K2BaTa3O9 [P-3m1], Nb substituting for Ta (site 2 of 2), 1 in 6 by LAK (remark: doubtful: it includes the strain energy of another functional's geometry) -> ΔE_sub 0.34 eV
CaCl2-type PtO2 (100), 13.4 Å film by HISS -> ionization potential (IP) 7.97 eV
VMo4GeSi2 [C2/c] by r²SCAN+SOC -> density of states within about 0.4 eV of the Fermi energy 0.552 states/eV per atom
Ca4RhAg3 [R-3m], neutral Ca interstitial (Ca_i), 32-atom cell by r²SCAN -> density of states within about 0.4 eV of the Fermi energy 0.501 states/eV per atom
PdAg2F5 (100) [C2/c], 10.0 Å film by BLYP (remark: doubtful) -> workfunction 5.39 eV
PbSnSTe [Cm] by r²SCAN+rVV10 -> m_e* 0.24 mₑ
Ti3AuC [Pm-3m], B substitutional on C (B_C), 1 in 8 by r²SCAN+rVV10 -> ΔE_sub 1.57 eV
MnBi2Te4 [P-1], neutral Bi vacancy (V_Bi) (7-fold site), 28-atom cell by GGA-PBEsol (remark: not the ground state) -> total spin magnetic moment of the cell 17 μB, max. atomic spin moment m_s 4.074 μB
MgScNi [P4/mmm], (110) surface, 9.0 Å film by r²SCAN -> workfunction 3.63 eV
GdNi2O4 [I4_1/a], neutral Ni-on-Gd antisite (Ni_Gd), 28-atom cell by r²SCAN -> density of states within about 0.4 eV of the Fermi energy 0.367 states/eV per atom, spin polarization P close to the Fermi level -48.03 %, total spin magnetic moment of the cell 27.68 μB, max. atomic spin moment m_s 6.756 μB
Ca2CdBi2 [Cmc21] by GGA-PBEsol -> calculated E_gap (HOMO-LUMO) 0.000 eV
Sb2Se2Te [R-3m], P substitutional on Se (P_Se), 1 in 14 by HSE06+D3(BJ) (remark: doubtful: it includes the strain energy of another functional's geometry) -> ΔE_sub 1.22 eV